First-principles data

Calculations on AgAlCr₄Se₈ in F4̄3m, no. 216 with r2SCAN and HSE06 yield a static permittivity of 11.2.
With r2SCAN, we obtain for La2Ag2O2TeS in P4mm a static permittivity of 22.6.
Calculations on zinc peroxide in Pa3̄, no. 205 with r2SCAN yield a static permittivity of 9.9.
With r2SCAN, we obtain for Mg₂Nb₂O₇ in P1̄, no. 2 a static permittivity of 13.5.
Calculations on Ba₂Cr₃O₇Y in Pmmm, no. 47 with r2SCAN+U and HSE06 yield a static permittivity of 19.0.
Calculations on FeO₆SbY in P312, no. 149 with r2SCAN+U and PBEsol+U yield a static permittivity of 16.7.
With r2SCAN, we obtain for SSc₂Se₂ in Immm, no. 71 a static permittivity of 20.9.
Calculations on CaN₂SrZn in I4mm, no. 107 with r2SCAN yield a static permittivity of 18.2.
With r2SCAN and r2SCAN+rVV10, we obtain for In₂SeTe₂ in Cc, no. 9 a static permittivity of 12.4.
Calculations on Rb2NbF6 in P-3m1 with r2SCAN and HSE06 yield a static permittivity of 7.1.
Calculations on BIN₂Sr₂ in P2₁/m, no. 11 with r2SCAN yield a static permittivity of 7.6.
With r2SCAN, we obtain for Ga₂S₂Se₂Zn in P1, no. 1 a static permittivity of 9.2.
Calculations on Cu₃Sb₄Y₃ in I4̄3d, no. 220 with r2SCAN yield a static permittivity of 30.6.
Calculations on GdFeO3 in Pnma with r2SCAN+U and HSE06 yield a static permittivity of 25.6.
With r2SCAN and r2SCAN+rVV10, we obtain for Ca₆Te₅ in C2/m, no. 12 a static permittivity of 14.1.
Calculations on F₆MgPd in P3̄1c, no. 163 with r2SCAN yield a static permittivity of 5.1.
With r2SCAN and PBEsol+U, we obtain for Cu₂Fe₂O₅Se₂Sr₃ in I4/mmm, no. 139 a static permittivity of 24.3.
Calculations on ZrOF2 in Pca21 with r2SCAN and r2SCAN+rVV10 yield a static permittivity of 12.9.
Experiment gives ZnSe (phase not stated) a static permittivity of 9.12 (298 K, eps11, clamped and unclamped equal, at 10 kHz). With r2SCAN, we obtain for 6H-zinc selenide in P6₃mc, no. 186 a static permittivity of 9.4.
Calculations on Sn2ClF3 in P213 with r2SCAN yield a static permittivity of 32.5.
With r2SCAN and r2SCAN+rVV10, we obtain for AgAlTeS in Cc a static permittivity of 8.8.
With r2SCAN and r2SCAN+rVV10, we obtain for BiInS₃ in Ama2, no. 40 a static permittivity of 21.4.
Calculations on CuF₆Ge in P1̄, no. 2 with r2SCAN and HSE06 yield a static permittivity of 5.4.
With r2SCAN, we obtain for KNaNdO₅Ta in P4/nmm, no. 129 a static permittivity of 12.3.
Calculations on BiLaO₂S in P2₁/m, no. 11 with r2SCAN yield a static permittivity of 28.1.
Calculations on In4SeS3 in Pmn21 with r2SCAN and r2SCAN+rVV10 yield a static permittivity of 11.7.
With r2SCAN and r2SCAN+rVV10, we obtain for gallium germanium telluride in R3̄m, no. 166 a static permittivity of 11.8.
With r2SCAN, we obtain for monoclinic silver carbonate a static permittivity of 12.5.
With r2SCAN and r2SCAN+rVV10, we obtain for MgCdSe2 in Cm a static permittivity of 8.0.
With r2SCAN, we obtain for HfMgO₆Sc₂ in R3, no. 146 a static permittivity of 16.6.
Calculations on Cd₄STe₃ in Pmm2, no. 25 with r2SCAN and r2SCAN+rVV10 yield a static permittivity of 10.5.
Calculations on AgAs₃O₈ in C2/m, no. 12 with r2SCAN yield a static permittivity of 10.3.